First-principles data

At the RPA@r2SCAN level, SnMgN₂O₈ (C2/m) shows a formation energy of -0.71 eV atom⁻¹. According to r²SCAN, Ni₄Pd₃Mn (Immm) has a formation energy of -0.13 eV atom⁻¹. According to rev-vdW-DF2, Pt₄TiS₄Se₆ (P3m1) has a formation energy of -0.57 eV atom⁻¹. At the PBEsol level, ScMnPd6 (P4/mmm) shows a formation energy of -0.51 eV atom⁻¹. At the SCAN level, AlB₆As₇ (R3) shows a formation energy of -0.08 eV atom⁻¹. According to MACE-MPA-0 (machine-learned potential), Ni₂Mo₃Ru₃ (P4mm) has a formation energy of 0.09 eV atom⁻¹. At the PBEsol level, Rh₃YB₂ (P6/mmm) shows a formation energy of -0.75 eV atom⁻¹. According to AM05, Sn₃InNi₂ (Pn3̄m) (remark: doubtful: it includes the strain energy of another functional's geometry) has a formation energy of -0.24 eV atom⁻¹. At the PBEsol level, Ru₂Nb (P6₃/mmc) shows a formation energy of -0.08 eV atom⁻¹. At the TPSS level, Sn₂AgLaMg (I4̄m2) shows a formation energy of -0.48 eV atom⁻¹. According to LDA, ZnCd₄Se₅ (R3̄m) (remark: doubtful: it includes the strain energy of another functional's geometry) has a formation energy of -0.47 eV atom⁻¹. At the PET-OMat-S (machine-learned potential) level, Re₂PtSe₂Te₄ (P6̄m2) (remark: doubtful: it includes the strain energy of another functional's geometry) shows a formation energy of 0.12 eV atom⁻¹. At the PBEsol level, HgMgSeTe (Pmm2) shows a formation energy of -0.57 eV atom⁻¹. At the RPA@r2SCAN level, Ni₂Ru₃Ba (P6/mmm) (remark: doubtful: it includes the strain energy of another functional's geometry) shows a formation energy of 0.40 eV atom⁻¹. At the SCAN level, Ge₂Zn₂STe₃ (P4/mmm) (remark: doubtful: it includes the strain energy of another functional's geometry) shows a formation energy of -0.14 eV atom⁻¹. According to r²SCAN, Mn₂GeCl₆ (C2/m) (remark: doubtful: it includes the strain energy of another functional's geometry) has a formation energy of -1.34 eV atom⁻¹.